DFT results

W(110) with one in four surface atoms substituted by Al by r²SCAN+rVV10 (remark: the added element's arrangement is assumed) → WF 4.83 eV